DFT results

a (100)-oriented Mn2BaGe2 surface (I4/mmm) (4.0-Å-thick slab) was studied in HSEsol, where its calculated band gap Eg equals 0.0 eV.

Within vdW-DF3-opt1, a (101)-oriented BiBaS2F surface (P4/nmm) (11.8-Å-thick slab) is found to have a calculated band gap Eg of 0.2 eV.

Within DFT-PBEsol, a (100)-oriented Y2MgBaO5 surface (Immm) (7.5-Å-thick slab) is found to have an ionization energy of 4.0 eV.

Within DFT (r2SCAN), neutral antisite Zn on the Cu sublattice (Zn_Cu) in SnZnCu2Se2Te2 (Fmm2) (supercell of 32 atoms) is found to have a N(E) within ~0.4 eV of EF of 0.192 states/eV per atom.

Within DFT-PBEsol, AgBS2 (P21) is found to have an a-axis lattice constant of 4.361 Å, a lattice constant b of 4.598 Å, a c-axis length of 7.133 Å, a ρ of 4.260 g cm⁻³, an avg. NN distance rNN of 1.973 Å and a lattice angle β of the conventional cell of 94.67 degrees.

A Si dopant on a C site (Si_C) (site 1 of 2) in Nb4Ta3C2N5 (P3m1) (dopant: Si, 16.7%) was studied in DFT (r2SCAN), where its a-axis lattice constant equals 2.996 Å, its c-axis length equals 20.27 Å, its mean dopant–neighbour distance over the 6 closest atoms equals 2.388 Å and its relative variation of the volume per atom equals 2.281 %.

Within hybrid DFT (HSE06), Sn2Ca2Se3S (I4/mmm) is found to have a calculated band gap Eg of 0.0 eV.

InFe2Co9N3 (P-3m1) was studied in DFT (r2SCAN), where its ρ equals 8.342 g cm⁻³, its avg. NN distance rNN equals 2.022 Å, its a-axis lattice constant equals 5.323 Å, its c-axis length equals 6.481 Å, its mean bond length at the Fe site for 12-fold coordination equals 2.637 Å and its mean bond length at the In site for 12-fold coordination equals 2.696 Å.

Within r2SCAN+rVV10, a (010)-oriented CdPbOCl2 surface (P21/c) (18.1-Å-thick slab) is found to have a calculated band gap Eg of 3.7 eV.

Within HISS+SOC, a (110)-oriented AuZr3 surface (P4/mmm) (11.3-Å-thick slab) is found to have a N(E) within ~0.2 eV of EF of 0.804 states/eV per atom.

Within DFT (r2SCAN), the (10-10) surface of KSrSb (P63/mmc) (20.0 Å film) (remark: doubtful) is found to have an E_vac − EF of 3.6 eV.

Within hybrid DFT (HSE06), the (11-20) surface of Ti2AgAl3 (P3m1) (7.3 Å film) is found to have a calculated band gap Eg of 0.0 eV.

CrW4Ta3 (P4/mmm) was studied in SOGGA (remark: doubtful: it includes the strain energy of another functional's geometry), where its E_form equals 0.0 eV/atom.

Within DFT (r2SCAN), a (001)-oriented CuHf2Si4 surface (Cmcm) (3.6-Å-thick slab) is found to have an E_vac − EF of 4.5 eV.

A sheet of SbInSeTe2 (R3m) (1 layer) was studied in r2SCAN+D3(BJ), where its cleavage energy equals 0.3 J m-2.

The neutral Se vacancy (Vac_Se) (site 2 of 2) in VMo3S6Se2 (Cm) (24-site supercell, all Δμ = 0 relative to the elemental phases) was studied in r2SCAN+D3(BJ), where its energy of formation equals 3.0 eV.